Calculated properties

Ca₀.₅Sr₀.₅Ni₄O₈ in R3̄m, random solid solution by r2SCAN+U → mean nearest neighbour distances (Ca–O) 2.39 Å, mean nearest neighbour distances (Sr–O) 2.49 Å
CuAl₀.₁Sc₀.₉O₂ in R3̄m, random solid solution by r2SCAN meta-GGA → mean nearest neighbour distances (Al–O) 1.95 Å, mean nearest neighbour distances (Sc–O) 2.11 Å
Mg₀.₂₅Pd₀.₇₅F₂ in P4₂/mnm, random solid solution by r2SCAN meta-GGA → mean nearest neighbour distances (Mg–F) 2.02 Å, mean nearest neighbour distances (Pd–F) 2.17 Å
CdSi(As₀.₁₀₇P₀.₈₉₃)₂ in I4̄2d, random solid solution by r2SCAN meta-GGA → mean nearest neighbour distances (Cd–As) 2.63 Å, mean nearest neighbour distances (Cd–P) 2.57 Å, mean nearest neighbour distances (Si–As) 2.34 Å, mean nearest neighbour distances (Si–P) 2.26 Å